clean GaN(10-10), surface Ga atom (bonded to 3 N, and to Br of the adsorbate; 0.2 Å below the adsorbate-free surface's top heavy atom) beside intact adsorbed HBr, 1.01 nm⁻² coverage
functional: HSE06 ΔSCF on r2SCAN+rVV10 geometries
remark: its lab check passed, but had no case like this; at best metastable, as a reacted form is lower
Ga 2p3/2 relative binding energy (substrate line set to zero): 0.65 eV

non-crystalline InGaZnO₄ carrying 6.9 OH per nm² of surface, Ga atom (in CH3Ga; bonded to C, and to 3 O of the surface) of the adsorbed product of the step O-H* + O-GaMe2* → (O)2GaMe* + CH4 (earlier: GaMe3 binds at O-H and loses Me as CH4), 0.86 nm⁻² coverage
functional: HSE06 ΔSCF on r2SCAN+rVV10 geometries
remark: not checked against measurements; one small patch, and a learned potential made the glass; the surface is metastable, as it has a lower form; the product may have lower forms
ΔBE(Ga 2p3/2) relative to Ga bonded to 3 C in GaMe3(g): -0.84 eV

bare β-Ga2O3(010), surface Ga atom (bonded to 4 O; level with the adsorbate-free surface's top heavy atom; one of 2 alike) beside intact adsorbed acetic acid, coverage 0.73 per nm²
functional: PBEsol ΔSCF on r2SCAN+rVV10 geometries
remark: its lab check passed, but had no case like this; the surface is metastable, as it has a lower form; at best metastable, as a reacted form is lower; a bond of the surface opens
Ga 2p3/2 relative binding energy (substrate line set to zero): 0.05 eV